{"compound": "CaMg2CdO4", "space_group": "Cmmm", "system": "+3% biaxial strain in the (001) plane", "method": "PBEsol", "remark": "doubtful: two programs disagree under PBEsol", "lowest optical phonon at the zone centre (negative if imaginary) [cm⁻¹]": -91.17}
{"compound": "Nb₃FeRh₂", "space_group": "P4/mmm", "method": "PET-OMat-S (machine-learned potential)", "lowest optical phonon at the zone centre (negative if imaginary) [cm⁻¹]": 70.91}
{"compound": "Co₂C", "space_group": "Pnnm", "system": "uniaxially strained by +2.4% along [100]", "method": "r2SCAN", "lowest optical phonon at the zone centre (negative if imaginary) [cm⁻¹]": 129.6}
{"compound": "SnGe3Si6", "space_group": "I-4m2", "method": "optB88-vdW", "lowest optical phonon at the zone centre (negative if imaginary) [cm⁻¹]": 63.45}